Calculations on a C atom (in C12H15HfO; bonded to H, 2 C and Hf; one of 8 alike) of the adsorbed product of the step O-Hf(MeCp)2(OMe)* + H2O → O-Hf(MeCp)2(OH)* + MeOH (earlier: Hf(MeCp)2Me(OMe) binds at O-H and loses Me as CH4) on hydroxylated monoclinic HfO2 (-111) facet with 2.3 terminal OH and 2.3 μ-OH groups per nm² (surface coverage 0.76 nm⁻²) with HSE06 ΔSCF on r²SCAN+rVV10 geometries (remark: its lab check passed, but had no case like this; the product may have lower forms) yield a C 1s binding energy (referenced to the vacuum level of the adsorbate-free surface, calibrated to one measured line) of 289.81 eV.